At the r2SCAN+rVV10 level, tetrakis(ethylmethylamido)hafnium adsorbed on a full inhibitor layer of butanal (bound by butanal → C4H7O* + ½ H2; 4.0 per nm²), less one molecule per cell, on bare W(110) (1.48 nm² cell) shows a d_min(H_molecule–W_surface) of 2.49 Å, a height of the precursor Hf atom above the topmost heavy atom of the undisturbed layer of 2.1 Å and a net charge of the adsorbed molecule by Bader charge analysis of 0.04 e.